{"compound": "β-Sn", "space_group": "I41/amd", "system": "-1.6% uniaxial strain along [110]", "method": "DFT (PBEsol)", "frequency of the lowest Γ-point optical mode (negative values denote imaginary frequencies) [cm⁻¹]": 49.56}
{"compound": "tetragonal Pb₂GaSbO₆", "space_group": "P4/mmm, No. 123", "method": "MACE-MPA-0 (machine-learned potential)", "frequency of the lowest Γ-point optical mode (negative values denote imaginary frequencies) [cm⁻¹]": -66.08}
{"compound": "orthorhombic BiSbTe₃", "space_group": "Immm, No. 71", "method": "PET-OMAD-S (machine-learned potential)", "frequency of the lowest Γ-point optical mode (negative values denote imaginary frequencies) [cm⁻¹]": 13.26}
{"compound": "Ca2NiVO6", "space_group": "P4/mmm", "method": "SevenNet-0 (machine-learned potential)", "frequency of the lowest Γ-point optical mode (negative values denote imaginary frequencies) [cm⁻¹]": -206.7}
{"compound": "tetragonal ordered InP₀.₅As₀.₅", "space_group": "P-4m2, No. 115", "system": "biaxial ε∥ = -1%, (110) plane", "method": "PET-OMAD-S (machine-learned potential)", "frequency of the lowest Γ-point optical mode (negative values denote imaginary frequencies) [cm⁻¹]": 56.43}
{"compound": "rutile SnO₂", "system": "biaxial ε∥ = -1%, (001) plane", "method": "DFT (PBEsol)", "frequency of the lowest Γ-point optical mode (negative values denote imaginary frequencies) [cm⁻¹]": 93.20}
{"compound": "cubic intermetallic FeAl", "space_group": "Pm-3m, No. 221", "system": "+2% axial strain in the [001] direction", "method": "MACE-MPA-0 (machine-learned potential)", "frequency of the lowest Γ-point optical mode (negative values denote imaginary frequencies) [cm⁻¹]": 287.0}
{"compound": "tetragonal ordered Sn₀.₅Ge₀.₅", "space_group": "I-4m2, No. 119", "method": "DFT (PBEsol)", "frequency of the lowest Γ-point optical mode (negative values denote imaginary frequencies) [cm⁻¹]": 36.72}
{"compound": "trigonal HfSn₃S₇Se", "space_group": "P3m1, No. 156", "method": "PET-MAD-S 1.6+D3(BJ) (machine-learned potential)", "frequency of the lowest Γ-point optical mode (negative values denote imaginary frequencies) [cm⁻¹]": 14.68}
{"compound": "hexagonal indium telluride InTe", "space_group": "P6₃/mmc, No. 194", "method": "MACE-MPA-0+D3(BJ) (machine-learned potential)", "frequency of the lowest Γ-point optical mode (negative values denote imaginary frequencies) [cm⁻¹]": 16.55}
{"compound": "hexagonal SiC", "space_group": "P-6m2, No. 187", "system": "biaxial ε∥ = +2.4%, (0001) plane", "method": "rev-vdW-DF2", "frequency of the lowest Γ-point optical mode (negative values denote imaginary frequencies) [cm⁻¹]": 64.95}
{"compound": "cubic ordered Mg₀.₅Zn₀.₅Ga₂O₄", "space_group": "F-43m, No. 216", "method": "SevenNet-0 (machine-learned potential)", "frequency of the lowest Γ-point optical mode (negative values denote imaginary frequencies) [cm⁻¹]": 115.7}
{"compound": "rhombohedral LiHgAs₃O₆", "space_group": "R3, No. 146", "method": "MACE-MPA-0 (machine-learned potential)", "frequency of the lowest Γ-point optical mode (negative values denote imaginary frequencies) [cm⁻¹]": 57.11}
{"compound": "CsCl-type CsAu", "system": "+2% [110] uniaxial strain, lateral dimensions fixed", "method": "DFT (PBE)", "frequency of the lowest Γ-point optical mode (negative values denote imaginary frequencies) [cm⁻¹]": 42.10, "mean electronic dielectric constant ε∞": 4.862}
{"compound": "B2 NiAl", "space_group": "Pm-3m, No. 221", "system": "+2% axial strain in the [111] direction", "method": "DFT-LDA", "frequency of the lowest Γ-point optical mode (negative values denote imaginary frequencies) [cm⁻¹]": 286.0}
{"compound": "tetragonal HfSiSe", "space_group": "P4/nmm, No. 129", "system": "under biaxial strain of +2% in the (001) plane, other dimensions fixed", "method": "PET-OMat-S (machine-learned potential)", "frequency of the lowest Γ-point optical mode (negative values denote imaginary frequencies) [cm⁻¹]": 83.39}